Rb2GeBr3Cl2I (P1, #1), Cm ordering, 40% unlike pairs by PET-MAD-S 1.6 (machine-learned potential) → energy relative to the Cm ordering with 60% unlike pairs -1.509 meV per atom